DFT results

formula  system  method  remark  core-level C 1s binding-energy shift relative to C bonded to 2 H, O and C in gaseous EtOH [eV]  initial-state part of the C 1s shift (relative to C bonded to 2 H, O and C in gaseous EtOH) [eV]  final-state (screening) part of the C 1s shift (relative to C bonded to 2 H, O and C in gaseous EtOH) [eV]
TiO2(001) (anatase, hydroxylated, terminal OH at 4.7 nm⁻²)  C atom (bonded to 2 H, O and C) of intact adsorbed EtOH, at a coverage of 0.78/nm²  r2SCAN ΔSCF on r2SCAN+rVV10 geometries  not checked against measurements; the real surface's full reconstruction is left out  -0.04  1.28  -1.32